DFT results

r2SCAN+rVV10 predicts that C12H7LaN2O7 (space group Cc, No. 9) has a single-crystal elastic constant C46 of 2.9 GPa.
r2SCAN meta-GGA gives Y3CoIn (space group P-1, No. 2) a single-crystal elastic constant C11 of 89.9 GPa, a single-crystal elastic constant C12 of 30.8 GPa, a single-crystal elastic constant C13 of 39.7 GPa, a single-crystal elastic constant C22 of 89.6 GPa, a single-crystal elastic constant C23 of 36.4 GPa and a single-crystal elastic constant C33 of 101 GPa.